At the HSE06 level, the (110) surface of Nb4WMo5 in P4/mmm (9.0 Å film) shows a workfunction of 4.4 eV.
According to SevenNet-l3i5 (machine-learned potential), ZrIrAs in Imm2 has a lowest optical-branch frequency at the BZ center (negative for an imaginary mode) of 33.63 cm-1.
At the HSE06 level, the (101) surface of Sc3ZnAl2 in P4/mmm (12.5 Å film) (remark: doubtful: it includes the strain energy of another functional's geometry) shows a surface energy of 1.6 J/m^2.
At the r²SCAN level, a neutral nickel antisite on the antimony site (4-fold site) in Sr2Ni4SnSb3 in P-4m2 (pure-element reservoirs, 30-atom supercell) shows a ΔEf of 1.6 eV.
At the HSE06 level, a tantalum-on-hafnium substitution in Hf2ZrNi in P4/mmm (1-in-16 replacement) shows a D(E) averaged from about 0.4 eV below to about 0.4 eV above EF of 0.761 states/eV per atom.
According to r²SCAN, the (001) surface plane of VAu8 in I4/mmm (d_slab = 8.0 Å) (remark: not the ground state) has a surface energy of 1.2 J/m^2.
According to optB86b-vdW, a neutral selenium vacancy (site 2 of 2) in Pt3SSe2Te3 in Cm (27-atom simulation cell) has a D(E) averaged from about 0.4 eV below to about 0.4 eV above EF of 0.368 states/eV per atom.
According to r2SCAN+rVV10, the (11-20) surface of YAgOSe in R-3m (5.9 Å film) (remark: doubtful: the cells may differ in a second way, such as a distortion that only some of them made, so their differences needn't come from the stated change) has a surface energy of 0.9 J/m^2.
At the PBEsol level, the (100) surface plane of CuAl2-type Ta2Ni in I4/mcm (d_slab = 6.2 Å) shows a surface energy of 3.1 J/m^2.
At the HSE06 level, the (110) surface of ScHfZn2 in Fm-3m (4.6 Å film) shows a theoretical band gap Eg of 0.0 eV.
At the HSE06 level, the (100) surface of Au4InSnSb2 in I4/mmm (5.6 Å film) shows a workfunction of 4.4 eV.
At the r2SCAN+rVV10 level, CaRe2O8 in C2/m shows a volume per atom of 15 Å³ per atom.